Computed values

DFT (PBEsol) run on cubic rocksalt (B1) AlN with calcium and germanium substituting 25% and 25% of the cations, respectively, zero stress, one Al24Ca12Ge12N48 special quasirandom structure (SQS) (remark: not checked against measurements) finished: lattice constant a = 4.360 Å
r2SCAN meta-GGA run on cubic rocksalt (B1) Al0.75Sc0.25N with magnesium and zirconium substituting 4.17% and 4.17% of the cations, respectively, zero stress, one Al32Sc12Zr2Mg2N48 special quasirandom structure (SQS) (remark: not checked against measurements) finished: lattice constant a = 4.217 Å
r2SCAN meta-GGA run on wurtzite-structure GaN containing 16.7 at.% beryllium and 16.7 at.% germanium relative to total cations, zero stress, one Ga32Be8Ge8N48 special quasirandom structure (SQS) (remark: not checked against measurements) finished: lattice constant a = 3.120 Å, lattice constant c = 5.080 Å
r2SCAN+rVV10 run on zinc blende BeO, relaxed lattice, no epitaxial constraint finished: lattice constant a = 3.791 Å
DFT-LDA run on rutile TiO2 with 2 In for Ti and 1 W for Ti in 16 formula units, lowest arrangement found, stress-free, space group P1, the ideal rutile cell's axes a ≤ b (remark: not checked against measurements; the rutile cell can't hold a distortion that may lower it) finished: lattice constant a = 4.594 Å, lattice constant b = 4.610 Å, lattice constant c = 2.967 Å, volume per formula unit = 31.42 Å³, largest deviation of a cell angle from 90° = 0.5 degrees
DFT (PBEsol) run on (Al, Mo) co-doped rutile TiO2 with 2 Al and 1 Mo on Ti sites in 8 formula units, energetically most favorable arrangement found, stress-free (C2), referred to the ideal rutile cell with a ≤ b (remark: not checked against measurements; functionals give different space groups) finished: lattice constant a = 4.559 Å, lattice constant b = 4.559 Å, lattice constant c = 2.927 Å, volume per formula unit = 30.41 Å³, largest deviation of a cell angle from 90° = 1.5 degrees
DFT (PBEsol) run on B3-type AlN with cation-site occupancies of 16.7% In and 16.7% Gd, zero stress, one Al32In8Gd8N48 special quasirandom structure (SQS) (remark: not checked against measurements) finished: lattice constant a = 4.621 Å
r2SCAN+rVV10 run on (101)-oriented TiO2/SiO2 superlattice in the rutile structure, 3 + 1 cation layers per period, relaxed at zero stress, P21/c, referred to the ideal rutile unit cell axes (remark: not checked against measurements) finished: lattice constant a = 4.467 Å, lattice constant b = 4.479 Å, lattice constant c = 2.900 Å, volume per formula unit = 29.01 Å³, largest deviation of a cell angle from 90° = 0.4 degrees
r2SCAN+rVV10 run on B3-type AlN with cation-site occupancies of 12.5% In and 12.5% La, zero stress, one Al36In6La6N48 special quasirandom structure (SQS) (remark: not checked against measurements) finished: lattice constant a = 4.584 Å
DFT-LDA run on rock salt AlN with Be on 25% of the cation sites and Sn on 25% of the cation sites, stress-free, one quasi-random Al24Be12Sn12N48 cell (remark: not checked against measurements) finished: lattice constant a = 4.184 Å
r2SCAN+rVV10 run on Sb-substituted GaN in the zinc blende structure, with a Sb cation site fraction of 16.7%, zero stress, one Ga40Sb8N48 special quasirandom structure (SQS) (remark: not checked against measurements) finished: lattice constant a = 4.599 Å
r2SCAN+rVV10 run on ZB AlN:Ca (Ca on 6.25% of cation sites, compensating V_N on 2.08% of N sites), zero stress, one Al45Ca3N47 special quasirandom structure (SQS) (remark: not checked against measurements) finished: lattice constant a = 4.415 Å
DFT-LDA run on anatase TiO2 supercell of 16 formula units containing 2 W substituted for Ti and 1 Ti vacancy, energetically preferred among sampled configurations, mechanically free, C2 structure, axes a ≤ b of the anatase parent cell (remark: not checked against measurements) finished: lattice constant a = 3.768 Å, lattice constant b = 3.768 Å, lattice constant c = 9.353 Å, volume per formula unit = 33.19 Å³, largest deviation of a cell angle from 90° = 0.2 degrees
DFT (PBEsol) run on (111)-oriented SrTiO3/BaZrO3 perovskite superlattice, 2/2 cation monolayers per period, unstressed, P1 phase, a ≤ b ≤ c in pseudocubic notation (remark: not checked against measurements) finished: lattice constant a = 4.036 Å, lattice constant b = 4.038 Å, lattice constant c = 4.046 Å, volume per formula unit = 65.94 Å³, mean bond angle at the anions that join octahedra = 170.9 degrees, largest deviation of a cell angle from 90° = 0.1 degrees
r2SCAN meta-GGA run on planar-constrained hexagonal h-GaN with 8.33% of the cations replaced by Fe, zero stress, one Ga44Fe4N48 special quasirandom structure (SQS) (remark: not checked against measurements) finished: lattice constant a = 3.312 Å, lattice constant c = 4.716 Å
r2SCAN+rVV10 run on Zn-substituted BeO in the zinc blende structure, with a Zn cation site fraction of 16.7%, zero stress, one Be40Zn8O48 special quasirandom structure (SQS) (remark: not checked against measurements) finished: lattice constant a = 3.919 Å